{"compound": "Sr₂ZnAl₃", "space_group": "Cm, #8", "system": "substitutional lanthanum impurity at the strontium site (La_Sr) (site 2 of 2), on 1 of 8 sublattice sites", "method": "DFT (PBEsol)", "substitutional energy [eV]": -0.6}
{"compound": "MgCd₅S₂Te₄", "space_group": "P3m1, #156", "system": "substitutional phosphorus impurity at the tellurium site (P_Te) (site 3 of 4), on 1 of 12 sublattice sites", "method": "DFT (PBEsol)", "substitutional energy [eV]": 1.3}
{"compound": "Sc2S3", "space_group": "Fddd", "system": "Br substituting for S (site 2 of 2), 1 in 24", "method": "PET-OMat-S+D3(BJ) (machine-learned potential)", "substitutional energy [eV]": 0.0}
{"compound": "LaCoIn₅", "space_group": "P4/mmm, #123", "system": "substitutional yttrium impurity at the lanthanum site (Y_La), on 1 of 4 sublattice sites", "method": "AM05", "remark": "doubtful: it includes the strain energy of another functional's geometry", "substitutional energy [eV]": 0.1}
{"compound": "Co₇Ag", "space_group": "P1, #1", "system": "substitutional cadmium impurity at the silver site (Cd_Ag), on 1 of 4 sublattice sites", "method": "DFT (r2SCAN)", "substitutional energy [eV]": 0.0}
{"compound": "Ba₂HfOS₃", "space_group": "Immm, #71", "system": "substitutional phosphorus impurity at the sulfur site (P_S) (next to 1 Hf), on 1 of 15 sublattice sites", "method": "PET-OMat-S (machine-learned potential)", "substitutional energy [eV]": 2.9}
{"compound": "HgZnSn₂Sb₄", "space_group": "I4̄, #82", "system": "substitutional iron impurity at the tin site (Fe_Sn) (site 2 of 2), on 1 of 8 sublattice sites", "method": "DFT (PBEsol)", "remark": "doubtful", "substitutional energy [eV]": 1.5}
{"compound": "ZnGa₂O₄", "space_group": "I4₁/amd, #141", "system": "substitutional palladium impurity at the gallium site (Pd_Ga), on 1 of 8 sublattice sites", "method": "hybrid DFT (HSE06)", "remark": "doubtful: it includes the strain energy of another functional's geometry", "substitutional energy [eV]": 4.5}
{"compound": "Ta₄AlSi", "space_group": "I422, #97", "system": "substitutional molybdenum impurity at the tantalum site (Mo_Ta), on 1 of 16 sublattice sites", "method": "DFT (PBEsol)", "substitutional energy [eV]": 0.4}
{"compound": "Heusler TiNi₂Sn", "system": "substitutional hafnium impurity at the titanium site (Hf_Ti), on 1 of 8 sublattice sites", "method": "DFT (PBEsol)", "substitutional energy [eV]": -0.1}
{"compound": "TaNi₉Sb₂", "space_group": "P4/mmm, #123", "system": "substitutional niobium impurity at the tantalum site (Nb_Ta), on 1 of 4 sublattice sites", "method": "SOGGA", "substitutional energy [eV]": 0.3}
{"compound": "L21 TaCo₂Al", "system": "substitutional lithium impurity at the aluminum site (Li_Al), on 1 of 8 sublattice sites", "method": "SevenNet-0 (machine-learned potential)", "substitutional energy [eV]": 1.3}
{"compound": "In₂HgTe₂", "space_group": "P1̄, #2", "system": "substitutional lead impurity at the indium site (Pb_In) (next to 2 Hg and 4 Te), on 1 of 12 sublattice sites", "method": "DFT (PBEsol)", "substitutional energy [eV]": 0.1}
{"compound": "A15 Nb₃In", "system": "substitutional tantalum impurity at the indium site (Ta_In), on 1 of 8 sublattice sites", "method": "r2SCAN+SOC", "remark": "doubtful: it includes the strain energy of another functional's geometry", "substitutional energy [eV]": -0.5}
{"compound": "TaCrGa", "space_group": "C2/m, #12", "system": "substitutional manganese impurity at the chromium site (Mn_Cr), on 1 of 12 sublattice sites", "method": "DFT (r2SCAN)", "substitutional energy [eV]": 0.0}
{"compound": "K₃YCl₆", "space_group": "R3̄, #148", "system": "substitutional fluorine impurity at the chlorine site (F_Cl), on 1 of 18 sublattice sites", "method": "SevenNet-l3i5 (machine-learned potential)", "substitutional energy [eV]": -2.0}